Calculated properties

1. BaAlSiH [P3m1], +0.5% biaxial strain in the (0001) plane: PET-MAD-S 1.6 (machine-learned potential) average volume per atom 21.3 A^3/atom
2. AlGa4N5 [I-4m2], biaxially strained by -0.75% in the (100) plane: PBE unit-cell parameter c 22.39 Å, D_calc 5.471 g/cm^3, average nearest-neighbour interatomic distance 1.941 Å, shortest N–neighbor distance in the first coordination shell 1.902 Å, maximum first-shell bond length around nitrogen 1.969 Å, lattice strain perpendicular to the (100) planes 0.400 %
3. hexagonal La2O3 [P-3m1], +3% biaxial strain in the (0001) plane, other dimensions held: PBE+SOC calculated band gap 3.60 eV [experiment: unstrained La2O3 (P-3m1): band gap 6.0 eV (indirect, approximate)]
4. Ag5Cl3Br2 [Immm]: PBEsol a-axis length 3.926 Å, b 5.560 Å, unit-cell parameter c 19.53 Å, D_calc 6.276 g/cm^3, average nearest-neighbour interatomic distance 2.733 Å
5. InAuTe [P63/mmc]: PBEsol (remark: doubtful) a-axis length 4.738 Å, unit-cell parameter c 8.101 Å
6. Ga3SeS2 [C2/m]: PBE+D3(BJ) calculated band gap 1.21 eV
7. ZrSSe, atomically thin sheet: PBE wavenumber of the lowest-lying optical phonon at the Brillouin zone centre (negative if imaginary) 106.8 cm^-1
8. AlFeBi2O6 [R3], biaxially strained by +3% in the (0001) plane, cell otherwise fixed: PBEsol0 (remark: not the ground state) net spin moment 0.50 μB per atom